DFT results

| formula | space group | method | result |
|---|---|---|---|
| Hf3ZrV8 | P3m1 | DFT (r2SCAN) | plasma frequency 2.72 eV; rms Fermi velocity 1.93 ×10⁵ m/s; resistivity times mean free path 14.6 ×10⁻¹⁶ Ω m²; lowest plasma frequency 2.25 eV; highest plasma frequency 2.93 eV; resistivity times mean free path along best axis 13.2 ×10⁻¹⁶ Ω m² |
| IrCuS2 | C2/m, No. 12 | r²SCAN shifted to the HSE06 gap | theoretical onset above band gap 0.44 eV; onset of direct absorption at 10 per μm 1.78 eV; direct absorption at 589 nm 26 per μm; efficiency of an ideal solar cell 0.5 μm thick by direct absorption 19.5 % |